Computed values

TaSi (space group #62), +1% strain along the [001] axis, no transverse cell relaxation / HSEsol+SOC / N(E) within ~0.2 eV of EF 0.403 states/eV per atom / energy relative to the unstrained structure 2.085 meV per atom / axial stress under uniaxial loading (tensile positive) 4.446 GPa
V4CuGa (space group #65) / hybrid DFT (HSE06) / N(E) within ~0.2 eV of EF 0.766 states/eV per atom
ordered Sr0.5Ca0.5Rh2Sn2 (space group #65) / DFT (LDA) / N(E) within ~0.2 eV of EF 0.425 states/eV per atom
Ta2ZnAl (space group #38) / DFT (r2SCAN) / N(E) within ~0.2 eV of EF 0.432 states/eV per atom / mean magnitude of the group velocity on the Fermi surface 4.213 10⁵ m/s
ScNbRuFe (space group F-43m) / AM05+SOC / N(E) within ~0.2 eV of EF 0.280 states/eV per atom
tungsten monohydride (space group #194) / LAK / N(E) within ~0.2 eV of EF 0.315 states/eV per atom / mean magnitude of the group velocity on the Fermi surface 5.006 10⁵ m/s
BaLa2InN (space group #123) / BLYP / N(E) within ~0.2 eV of EF 0.754 states/eV per atom
Zr2AgAuZn2 (space group P-6m2), at 2.5 GPa / rVV10 / N(E) within ~0.2 eV of EF 0.557 states/eV per atom
Pt3TeSe5 (space group #146) / r2SCAN+D3(BJ) / N(E) within ~0.2 eV of EF 0.204 states/eV per atom
Mg2GaSi (space group #38), -0.75% axial strain in the [100] direction / hybrid DFT (HSE06) / N(E) within ~0.2 eV of EF 0.153 states/eV per atom / mean magnitude of the group velocity on the Fermi surface 10.55 10⁵ m/s / energy relative to the unstrained structure 0.380 meV per atom / axial stress under uniaxial loading (tensile positive) -0.918 GPa
Mg2ScPd3 (space group #123), +1.5% axial strain in the [110] direction / sX-LDA / N(E) within ~0.2 eV of EF 0.383 states/eV per atom
ZrTa2C (space group #65) / hybrid DFT (HSE06) / N(E) within ~0.2 eV of EF 0.475 states/eV per atom / mean magnitude of the group velocity on the Fermi surface 4.389 10⁵ m/s
AuCu (space group #141) / r2SCAN+rVV10 / N(E) within ~0.2 eV of EF 0.271 states/eV per atom / mean magnitude of the group velocity on the Fermi surface 11.78 10⁵ m/s
Al3NPSb (space group #156), lattice parameters set to Ga3NPSb values / HISS (remark: doubtful) / N(E) within ~0.2 eV of EF 0.132 states/eV per atom
Sc2Co3Pt (space group #166) / DFT (LDA) / N(E) within ~0.2 eV of EF 0.946 states/eV per atom / spin polarization P close to the Fermi level -38.89 % / highest spin moment of any atom 1.084 μ_B
Mg4PdCu (space group #97) / BEEF-vdW (remark: doubtful) / N(E) within ~0.2 eV of EF 0.447 states/eV per atom